At the r2SCAN level, InCdPS in R3m shows a lowest zone-center optical phonon frequency (negative if imaginary) of 48.04 cm^-1.